{"formula": "C6H6BrClKNO3S", "sg": "No. 14", "xc": "r2SCAN+rVV10", "electron mass within layers [m_e]": 2.5, "electron density of states mass [m_e]": 3.3, "effective density of conduction states at 300 K [per cm³]": 1.5e+20, "distance to the next conduction band [eV]": 0.02, "hole density of states mass [m_e]": 22, "effective density of valence states at 300 K [per cm³]": 2.5e+21}
{"formula": "scandium cobalt gallium carbide ScCo2GaC", "sg": "No. 63", "xc": "r2SCAN", "states at the Fermi level per eV per atom of its element (Sc 3d)": 0.56, "states at the Fermi level per eV per atom of its element (Co 3d)": 0.85, "states at the Fermi level per eV per atom of its element (Ga 4s)": 0.039, "states at the Fermi level per eV per atom of its element (Ga 4p)": 0.24, "states at the Fermi level per eV per atom of its element (C 2p)": 0.28}